Computed values

* Ca6S5 (C2/m): PET-MAD-S 1.6+D3(BJ) (machine-learned potential) shear modulus (VRH average) 37.09 GPa, isotropic Young's modulus in the Voigt–Reuss–Hill (VRH) scheme 90.36 GPa, Poisson's ratio (Voigt–Reuss–Hill average) 0.218, aggregate compressional wave velocity VP 6.449 km/s, vt (polycrystal) 3.872 km/s, elastic-constant Debye temperature TD 439.3 K